Sc4Mg2HfTaAs8 (Cmmm), (101) surface by r2SCAN meta-GGA -> work function 4.10 eV
Ruddlesden-Popper Ba2PbO4 (I4/mmm) by the study of doping limits (r2SCAN, against HSE06's band edges) -> p-type doping limit above the valence-band top 1.00 eV, n-type doping limit below the conduction-band bottom -0.63 eV
Ag2In8As7Te3(100) surface (Cm), slab: large by learned potential, on a structure that it relaxed and DFT didn't -> adsorption energy of H by a learned potential, on a structure that it relaxed and DFT didn't -0.15 eV, adsorption energy of Cl by a learned potential, on a structure that it relaxed and DFT didn't -0.26 eV, adsorption energy of H less that of Cl by a learned potential, on a structure that it relaxed and DFT didn't 0.11 eV
LiLaLuBiO6 (P21) by HSE06 with spin-orbit coupling -> computed band gap 3.79 eV
Ba2CuO3(011) surface (Immm) by r2SCAN+rVV10 -> surface energy 0.72 J/m2
FePd2Au2(001) surface (I4/mmm), slab: large by r2SCAN meta-GGA -> adsorption energy of H by r2SCAN 0.05 eV, adsorption energy of O by r2SCAN 2.79 eV, adsorption energy of H less that of O by r2SCAN -2.74 eV
Ca23ZrW7PoO48 (P-1) by r2SCANh -> density 5.26 g/cm³
A15 Mo3Ga(310) surface by r2SCAN meta-GGA -> work function 4.39 eV